First-principles data

Compound & Method & Energy relative to the initial configuration [eV] \\
\hline
Si: silicon with 2 P added and 3 Si removed, structure d431c9 & PBEsol & 0.67 \\